First-principles data

[harmonic transition-state theory on optB88-vdW//rev-vdW-DF2] dissociation of adsorbed Ni(CH2CHCH2)2 into adsorbed Ni(CH2CHCH2)(CH2CHCH) and H on the Cl-covered, Si-terminated NiSi2(111) surface (7.8 Cl nm⁻²), 1.15 nm² cell (remark: the same calculation in rev-vdW-DF2 missed its lab check on clean surfaces' barriers; it may split as it lands; the surface itself rearranges; the layer rearranges into a higher form than its reference, and a lower one may exist; may be too fast, as any rise to the separated fragments isn't counted): log10 of the forward rate constant in s⁻¹ (200 °C) = -9.7, log10 of the forward rate constant in s⁻¹ (300 °C) = -5.9, log10 of the forward rate constant in s⁻¹ (400 °C) = -3.2
[harmonic transition-state theory on RPBE//rev-vdW-DF2] CCCH2CH2C(O)O* + O* → CCCH2CHC(O)O* + OH* step on the (100) surface of Ir (remark: the barrier may be too low, as DFT didn't follow the whole path): log10 of the forward rate constant in s⁻¹ (200 °C, per site at unit coverages) = -3.3, log10 of the forward rate constant in s⁻¹ (300 °C, per site at unit coverages) = -0.6, log10 of the forward rate constant in s⁻¹ (400 °C, per site at unit coverages) = 1.3, log10 of the backward rate constant in s⁻¹ (300 °C, per site at unit coverages) = 2.9
[harmonic transition-state theory on optB88-vdW//rev-vdW-DF2] reaction iPr-amd* → CH3CH(CH3)NCCH3* + CH3CH(CH3)N* on Al-terminated Ni2Al3(10-11), iPr-amd: N,N'-diisopropylacetamidinate (remark: the same calculation in rev-vdW-DF2 missed its lab check on barriers): log10 of the forward rate constant in s⁻¹ (200 °C) = 8.2, log10 of the forward rate constant in s⁻¹ (300 °C) = 8.9, log10 of the forward rate constant in s⁻¹ (400 °C) = 9.4, log10 of the backward rate constant in s⁻¹ (300 °C, per site at unit coverages) = 0.3
[harmonic transition-state theory on optB88-vdW//rev-vdW-DF2] reaction Rh(acac)(cod)* → Rh(acac)* + cod* on Rh(111) precovered with 0.6 acac per nm², 1.57 nm² cell, acac: acetylacetonate, cod: 1,5-cyclooctadiene (remark: the same calculation in rev-vdW-DF2 missed its lab check on clean surfaces' barriers; DFT didn't follow the whole path; may be too fast, as any rise to the separated fragments isn't counted): log10 of the forward rate constant in s⁻¹ (200 °C) = -3.1, log10 of the forward rate constant in s⁻¹ (300 °C) = 0.1, log10 of the forward rate constant in s⁻¹ (400 °C) = 2.3, log10 of the reaction probability per collision from the gas (300 °C, if the layer doesn't block it) = 0.0
[harmonic transition-state theory on r2SCAN+rVV10//rev-vdW-DF2] the reaction Ni(Me-amd)2* → Ni(CH3NC(CH3)NCH2)(Me-amd)* + H* on Ni/Si-terminated NiSi(111) precovered with 3.9 I per nm², 1.54 nm² cell, Me-amd: N,N'-dimethylacetamidinate (remark: the same calculation in rev-vdW-DF2 missed its lab check on clean surfaces' barriers; the surface itself rearranges; the layer rearranges into a higher form than its reference, and a lower one may exist; an adsorbed state may be short-lived; it may split as it lands; the barrier may be far too high, as the path may not begin at the reactant's lowest pose; may be too fast, as any rise to the separated fragments isn't counted): log10 of the forward rate constant in s⁻¹ (200 °C) = 0.5, log10 of the forward rate constant in s⁻¹ (300 °C) = 2.6, log10 of the forward rate constant in s⁻¹ (400 °C) = 4.0
[harmonic transition-state theory on optB88-vdW//rev-vdW-DF2] the reaction Si2Cl6* → SiCl2SiCl3* + Cl* on Co/Si-terminated CoSi(100) precovered with 6.8 Cl per nm², 1.17 nm² cell (remark: the same calculation in rev-vdW-DF2 missed its lab check on clean surfaces' barriers; may be too fast, as any rise to the separated fragments isn't counted): log10 of the forward rate constant in s⁻¹ (200 °C) = -15.1, log10 of the forward rate constant in s⁻¹ (300 °C) = -10.6, log10 of the forward rate constant in s⁻¹ (400 °C) = -7.4, log10 of the reaction probability per collision from the gas (300 °C, if the layer doesn't block it) = -22.1
[harmonic transition-state theory on RPBE//rev-vdW-DF2] the reaction H2* → 2 H* on Al/Ir-terminated IrAl(110) precovered with 2.9 N(CH3)2 per nm², 1.02 nm² cell (remark: the saddle is mainly another motion than the bond's breaking): log10 of the forward rate constant in s⁻¹ (200 °C) = 8.6, log10 of the forward rate constant in s⁻¹ (300 °C) = 9.2, log10 of the forward rate constant in s⁻¹ (400 °C) = 9.6, log10 of the backward rate constant in s⁻¹ (300 °C, per site at unit coverages) = 0.4, log10 of the reaction probability per collision from the gas (300 °C, if the layer doesn't block it) = -3.3
[harmonic transition-state theory on optB88-vdW//rev-vdW-DF2] SiI4* ⟶ SiI3* + I* on the Si-terminated ZrSi2(021) surface (c < a < b) (remark: the same calculation in rev-vdW-DF2 missed its lab check on barriers; it probably has a faster way to split): log10 of the forward rate constant in s⁻¹ (200 °C) = 11.1, log10 of the forward rate constant in s⁻¹ (300 °C) = 11.4, log10 of the forward rate constant in s⁻¹ (400 °C) = 11.6, log10 of the backward rate constant in s⁻¹ (300 °C, per site at unit coverages) = 1.2
[harmonic transition-state theory on rev-vdW-DF2] scission of surface-bound CH3OH into surface-bound CH3 and OH on Ru(0001) predosed with Cl to 5.9 atoms/nm², 1.02 nm² cell (remark: this method missed its lab check on clean surfaces' barriers): log10 of the forward rate constant in s⁻¹ (200 °C) = -7.4, log10 of the forward rate constant in s⁻¹ (300 °C) = -3.8, log10 of the forward rate constant in s⁻¹ (400 °C) = -1.2, log10 of the backward rate constant in s⁻¹ (300 °C, per site at unit coverages) = -5.0, log10 of the reaction probability per collision from the gas (300 °C, if the layer doesn't block it) = -13.2
[harmonic transition-state theory on optB88-vdW//rev-vdW-DF2] the reaction MoH2Cp2* + H* → MoH2(Cp)* + CpH* on Mo(321) precovered with 10.8 H per nm², 1.67 nm² cell (remark: the same calculation in rev-vdW-DF2 missed its lab check on clean surfaces' barriers; an adsorbate's ring lies on the surface, and has nearly left its metal; a lower path, on which other bonds change too, may exist; only an estimate, as no saddle converged; may be too fast, as any rise to the separated fragments isn't counted): log10 of the forward rate constant in s⁻¹ (200 °C, per site at unit coverages) = -6.1, log10 of the forward rate constant in s⁻¹ (300 °C, per site at unit coverages) = -2.7, log10 of the forward rate constant in s⁻¹ (400 °C, per site at unit coverages) = -0.2
[harmonic transition-state theory on rev-vdW-DF2] loss of one H atom from adsorbed CH2CNH to the surface, forming CH2CN* and H*, on Al-terminated NiAl(100) (remark: this method missed its lab check on barriers): log10 of the forward rate constant in s⁻¹ (200 °C) = 0.7, log10 of the forward rate constant in s⁻¹ (300 °C) = 2.9, log10 of the forward rate constant in s⁻¹ (400 °C) = 4.5, log10 of the backward rate constant in s⁻¹ (300 °C, per site at unit coverages) = -0.3, log10 of the reaction probability per collision from the gas (300 °C) = 0.0
[harmonic transition-state theory on RPBE//rev-vdW-DF2] SiCl4* → SiCl3* + Cl* step on Si-terminated Mo3Si(110) at a PF3 precoverage of 3.7 nm⁻², 1.35 nm² cell (remark: a lower path may have been missed; DFT didn't follow the whole path; may be too fast, as any rise to the separated fragments isn't counted; the reactant is unbound in this method, so this means little): log10 of the forward rate constant in s⁻¹ (200 °C) = -5.5, log10 of the forward rate constant in s⁻¹ (300 °C) = -2.5, log10 of the forward rate constant in s⁻¹ (400 °C) = -0.3